Calculated properties

formula	case	functional	remark	mean high-frequency relative permittivity
Ge/Ce co-doped tetragonal Hf<sub>0.5</sub>Zr<sub>0.5</sub>O<sub>2</sub> (P42/nmc) with 6.25% Ge and 6.25% Ce on the cation sites	stress-free, one quasi-random Hf14Zr14Ge2Ce2O64 cell	r2SCAN+rVV10	not checked against measurements	5.06
La,Cl-codoped t-Hf<sub>0.5</sub>Zr<sub>0.5</sub>O<sub>2</sub> (P42/nmc) with 6.25% La on the cation sublattice and 3.12% Cl on the anion sublattice	stress-free, one quasi-random Hf15Zr15La2O62Cl2 cell	r2SCAN+rVV10	not checked against measurements; the tetragonal cell is distorted, and is tetragonal only on average	4.89
monoclinic ZrO<sub>2</sub>, space group P21/c, with Sr on 6.25% and W on 6.25% of cation sites	stress-free, one quasi-random Zr28Sr2W2O64 cell	r2SCAN+rVV10	not checked against measurements	4.96
Y/V co-doped tetragonal HfO<sub>2</sub> (P42/nmc) with 9.38% Y and 9.38% V on the cation sites	stress-free, one quasi-random Hf26Y3V3O64 cell	r2SCAN+rVV10	not checked against measurements; the tetragonal cell is distorted, and is tetragonal only on average; the cell is held, and may deform if free	4.89
polar orthorhombic (Pca21) ZrO<sub>2</sub> with Ge on 6.25% of the cation sites and Ti on 6.25% of the cation sites	stress-free, one quasi-random Zr28Ge2Ti2O64 cell	HSE	not checked against measurements; the polar phase is strongly distorted	4.65
tetragonal (P42/nmc) HfO2 with Mg on 3.12% of the cation sites and Ta on 6.25% of the cation sites	stress-free, one quasi-random Hf29Ta2MgO64 cell	GGA-PBEsol	not checked against measurements; the tetragonal cell is distorted, and is tetragonal only on average; the cell is held, and may deform if free	5.17
monoclinic (P21/c) HfO2 with Ca on 6.25% of the cation sites and Ta on 12.5% of the cation sites	stress-free, one quasi-random Hf26Ta4Ca2O64 cell	GGA-PBEsol	not checked against measurements	5.02
tetragonal (P42/nmc) ZrO2 with Y on 6.25% of the cation sites and Cl on 3.12% of the anion sites	stress-free, one quasi-random Zr30Y2O62Cl2 cell	GGA-PBEsol	not checked against measurements; the tetragonal cell is distorted, and is tetragonal only on average	5.50
polar orthorhombic (Pca21) HfO2 with La on 6.25% of the cation sites and H on 3.12% of the anion sites	stress-free, one quasi-random Hf30La2O62H2 cell	GGA-PBEsol	not checked against measurements	5.15
monoclinic (P21/c) Hf0.5Zr0.5O2 with Al on 6.25% of the cation sites and H on 3.12% of the anion sites	stress-free, one quasi-random Hf15Zr15Al2O62H2 cell	r²SCAN	not checked against measurements	4.63
Sc/W co-doped tetragonal HfO<sub>2</sub> (P42/nmc) with 12.5% Sc and 6.25% W on the cation sites	stress-free, one quasi-random Hf26Sc4W2O64 cell	HSE	not checked against measurements; the tetragonal cell is distorted, and is tetragonal only on average	4.48
polar orthorhombic (Pca21) ZrO<sub>2</sub> with Al on 3.12% of the cation sites and V on 3.12% of the cation sites	stress-free, one quasi-random Zr30AlVO64 cell	r2SCAN+rVV10	not checked against measurements	5.10
ZrO<sub>2</sub>:C in the monoclinic P21/c phase, C on 1.56% of the anion sublattice, compensating V_O on 1.56% of sites	stress-free, Zr32CO62 cell	DFT-LDA	not checked against measurements	5.43
monoclinic (P21/c) HfO2 with Sr on 3.12% of the cation sites and Mo on 3.12% of the cation sites	stress-free, one quasi-random Hf30SrMoO64 cell	r²SCAN	not checked against measurements	4.67
polar orthorhombic (Pca21) Hf<sub>0.5</sub>Zr<sub>0.5</sub>O<sub>2</sub> with Zn on 6.25% of the cation sites and W on 6.25% of the cation sites	stress-free, one quasi-random Hf14Zr14Zn2W2O64 cell	HSE	not checked against measurements	4.63
Mg/Nb co-doped tetragonal HfO<sub>2</sub> (P42/nmc) with 6.25% Mg and 12.5% Nb on the cation sites	stress-free, one quasi-random Hf26Nb4Mg2O64 cell	r²SCAN	not checked against measurements; the tetragonal cell is distorted, and is tetragonal only on average; the cell is held, and may deform if free	4.84